Computed values

r2SCAN meta-GGA predicts that Sc₂PtAl₈ [P4/mmm, tetragonal] has an elastic constant (C11) of 214 GPa, an elastic constant (C12) of 31.1 GPa, an elastic constant (C13) of 61.3 GPa, an elastic constant (C33) of 191 GPa, an elastic constant (C44) of 74.5 GPa and an elastic constant (C66) of 54.3 GPa.